GGA-PBE run on wurtzite magnesium telluride, neutral Mg vacancy defect, 36-atom cell, Te-rich growth conditions (remark: doubtful) finished: energy of formation = 2.2 eV
GGA-PBEsol run on RhAuPb4 (space group I422), (100) surface, 13.9 Å film finished: density of electronic states g(E) within roughly 0.2 eV on either side of the Fermi level = 0.509 states/eV per atom
r2SCAN+rVV10 run on ordered NiGe0.5Si0.5(010) slab (space group No. 26), d_slab = 11.5 Å (remark: doubtful: it includes the strain energy of another functional's geometry) finished: γ_surf = 2.4 J/m2
PET-OMat-S (machine-learned potential) run on TiPtSi(010) slab (space group No. 62), d_slab = 5.7 Å finished: γ_surf = 2.1 J/m2
GGA-PBEsol run on diindium pentatelluride(100) slab (space group No. 87), d_slab = 12.0 Å finished: average nearest-neighbour interatomic distance = 2.807 Å, film thickness (nucleus to nucleus) = 11.01 Å, minimum interatomic distance = 2.751 Å
r2SCAN+D3(BJ)-ATM run on CdZn2O3 (space group No. 186), neutral Zn vacancy defect (site 1 of 2), 48-atom simulation cell finished: cell spin magnetic moment = 1.999 μ_B, maximum site-projected spin moment = 0.397 μ_B
GGA-PBE run on AgCuSn(001) slab (space group No. 139), d_slab = 19.2 Å finished: average nearest-neighbour interatomic distance = 2.749 Å, film thickness (nucleus to nucleus) = 16.68 Å, minimum interatomic distance = 2.709 Å
r2SCAN meta-GGA run on ordered PbZr0.5Ti0.5O3 (space group No. 25), neutral O vacancy defect (next to 2 Zr), 30-atom simulation cell, with respect to the elemental phases (remark: doubtful: it includes the strain energy of another functional's geometry) finished: energy of formation = 5.7 eV
GGA-PBE run on TiAl5 (space group No. 189) finished: average volume per atom = 17 Å³ per atom
GGA-PBE run on phosphorus, substitutional As in a sheet, biaxially strained in plane by +0.8%, doped at 1 in 32 finished: substitution energy = 0.1 eV
GGA-PBEsol run on CuPt-ordered InP0.5As0.5, neutral As self-interstitial, 28-atom simulation cell, with respect to the elemental phases (remark: doubtful) finished: energy of formation = 2.5 eV
r2SCAN+D3(BJ) run on 2H-lead iodide, ultrathin sheet, 3-layer-thick film finished: cleavage energy = 0.2 J/m2
r2SCAN meta-GGA run on ordered NaTa0.5Nb0.5O3 (space group No. 146), N at the O position (site 1 of 2), site fraction 1/18 finished: substitution energy = 5.3 eV
DFT-LDA run on BiSbSeTe2 (space group No. 6), ultrathin sheet, 2-layer-thick film finished: cleavage energy = 0.4 J/m2
vdW-DF-C09 run on BaZrAl4Si3Ge (space group Pm) (remark: doubtful: the k-mesh, or the interpolation on it, may be too coarse) finished: density of electronic states g(E) within roughly 0.4 eV on either side of the Fermi level = 0.366 states/eV per atom
GGA-PBE run on PbSnSe2 (space group R-3m) finished: average volume per atom = 29 Å³ per atom